Relaxed structures from a DFT study of a free-standing 3.05 nm thick (112) film of Al3Hf (I4/mmm); D022 structure, 13 atomic layers

They can include metastable forms, forms that only their symmetry keeps from distorting, and reference structures, such as a clean host or a free molecule. Many lattices were held, and may come from another functional.

A film (39 Al and 13 Hf atoms), relaxed in PBEsol:
52
Lattice="5.2207 0 0 0 5.5423 0 0 0 43.2" pbc="T T F"
Al 2.994 2.771 7.43
Al 0.628 1.327 7.546
Al 0.628 4.215 7.546
Hf 3.256 0 7.593
Hf 4.694 2.771 9.776
Al 4.74 0 9.9
Al 2.107 1.369 9.875
Al 2.107 4.173 9.875
Hf 0.97 0 12.231
Al 3.579 1.385 12.209
Al 0.94 2.771 12.191
Al 3.579 4.157 12.209
Hf 2.428 2.771 14.543
Al 2.428 0 14.568
Al 5.041 1.385 14.559
Al 5.041 4.157 14.559
Hf 3.902 0 16.907
Al 1.29 1.385 16.901
Al 3.893 2.771 16.902
Al 1.29 4.157 16.901
Hf 0.146 2.771 19.249
Al 0.148 0 19.254
Al 2.758 1.387 19.252
Al 2.758 4.156 19.252
Hf 1.616 0 21.6
Al 4.226 1.386 21.6
Al 1.616 2.771 21.6
Al 4.226 4.156 21.6
Al 3.084 0 23.946
Al 0.473 1.387 23.948
Al 0.473 4.156 23.948
Hf 3.085 2.771 23.951
Hf 4.551 0 26.293
Al 1.941 1.385 26.299
Al 4.559 2.771 26.298
Al 1.941 4.157 26.299
Al 0.803 0 28.632
Al 3.411 1.385 28.641
Al 3.411 4.157 28.641
Hf 0.804 2.771 28.657
Hf 2.262 0 30.969
Al 4.873 1.385 30.991
Al 2.291 2.771 31.009
Al 4.873 4.157 30.991
Al 3.712 0 33.3
Al 1.124 1.369 33.325
Al 1.124 4.173 33.325
Hf 3.758 2.771 33.424
Hf 5.196 0 35.607
Al 2.603 1.327 35.654
Al 2.603 4.215 35.654
Al 0.237 2.771 35.77

A film (39 Al and 13 Hf atoms), relaxed in r2SCAN:
52
Lattice="5.2207 0 0 0 5.5423 0 0 0 43.2" pbc="T T F"
Al 2.958 2.771 7.434
Al 0.634 1.32 7.546
Al 0.634 4.222 7.546
Hf 3.26 0 7.584
Hf 4.686 2.771 9.763
Al 4.738 0 9.9
Al 2.101 1.368 9.877
Al 2.101 4.175 9.877
Hf 0.969 0 12.23
Al 3.577 1.386 12.207
Al 0.938 2.771 12.186
Al 3.577 4.156 12.207
Hf 2.429 2.771 14.54
Al 2.429 0 14.567
Al 5.042 1.385 14.56
Al 5.042 4.158 14.56
Hf 3.905 0 16.91
Al 1.293 1.386 16.902
Al 3.893 2.771 16.9
Al 1.293 4.156 16.902
Hf 0.147 2.771 19.248
Al 0.146 0 19.256
Al 2.759 1.385 19.253
Al 2.759 4.157 19.253
Hf 1.616 0 21.6
Al 4.226 1.386 21.6
Al 1.616 2.771 21.6
Al 4.226 4.156 21.6
Al 3.086 0 23.944
Al 0.473 1.385 23.947
Al 0.473 4.157 23.947
Hf 3.085 2.771 23.952
Hf 4.548 0 26.29
Al 1.939 1.386 26.298
Al 4.559 2.771 26.3
Al 1.939 4.156 26.298
Al 0.803 0 28.633
Al 3.41 1.385 28.64
Al 3.41 4.158 28.64
Hf 0.802 2.771 28.66
Hf 2.262 0 30.97
Al 4.875 1.386 30.993
Al 2.294 2.771 31.014
Al 4.875 4.156 30.993
Al 3.715 0 33.3
Al 1.13 1.368 33.323
Al 1.13 4.175 33.323
Hf 3.766 2.771 33.437
Hf 5.193 0 35.616
Al 2.597 1.32 35.654
Al 2.597 4.222 35.654
Al 0.274 2.771 35.766
